Sc-Nb-Zn compound Sc2NbZn in P4/mmm / N12 (remark: without LO-TO splitting) / top zone-centre optical mode: 222 1/cm